Compound, Symmetry, Functional, Colour parameter L*, a* (CIELAB colour), b* coordinate in CIELAB colour space, CIELAB chroma C*
LiEuH3, Pm-3m, r2SCAN, 48, 2, 6, 7
Sc3S2, R-3m, r2SCAN, 76, 4, 19, 19
Sc4TiPt5, P4/mmm, r2SCAN, 76, 2, 38, 38
HfZrFeCo, F-43m, r2SCAN, 77, 0.00, 1, 1
Sr2PdAu3Sn4, P-4m2, r2SCAN, 76, 5, 5, 7
Nb5SnGe2, I4/mcm, r2SCAN, 76, 2, 3, 4
TiNbTe4, P2/m, r2SCAN+rVV10, 65, -2, -1, 2
AgAu6Sn, P-6m2, r2SCAN, 89, -1, 14, 14
Ba2Ag3In4Ge, P-4m2, r2SCAN, 79, 3, 5, 6
Rh2Zn5Ga, Pbam, r2SCAN, 73, 7, 5, 9
SrAuIn3, I4mm, r2SCAN, 81, 5, -2, 5
Sr3Pt4Al4, Cmcm, r2SCAN, 83, -6, 11, 13
Ca4YTe5, I4/mmm, r2SCAN+rVV10, 50, 0.00, -12, 12
Au4BiSb, Amm2, r2SCAN, 82, 2, 0.00, 2
Ca2Pt4Ga3Bi, P-4m2, r2SCAN, 83, -1, 12, 12
VFeCoRu, Pmmm, r2SCAN, 81, 1, 0.00, 1
Hf4Zn3Ga, Pmm2, r2SCAN, 71, 3, 6, 7
ordered Zr0.25Ti0.75Sb, R3, r2SCAN, 74, 2, 2, 3
La2Ni3Si, P6_3/mmc, r2SCAN, 81, -1, 1, 2
Ag2CuSnS4, I-4, r2SCAN, 53, -4, 4, 5
DyPtGa, Pnma, r2SCAN, 75, 3, 8, 8
W5RhIr4, P4/mmm, r2SCAN, 81, -1, -1, 1
Sr2NiSi2, C2/m, r2SCAN, 69, 2, 4, 5
CaZn4, I4/mmm, r2SCAN, 87, 2, -4, 4
Ni4IrPt4, I4/mmm, r2SCAN, 88, -2, 4, 4
Ba3LaAg4, P4/mmm, r2SCAN, 66, 2, -10, 10
TaNbRhIr, I-4m2, r2SCAN, 80, -2, -4, 4
Sc2CuZn2, C2/m, r2SCAN, 78, 3, 7, 7
Zr2CSe, R-3m, r2SCAN, 67, 3, 4, 5
YRh5Si2, Immm, r2SCAN, 80, 1, 3, 3
ScHfRhGa, P4mm, r2SCAN, 76, 1, 3, 3
Yb2PdGe6, Cmce, r2SCAN, 77, 0.00, -2, 2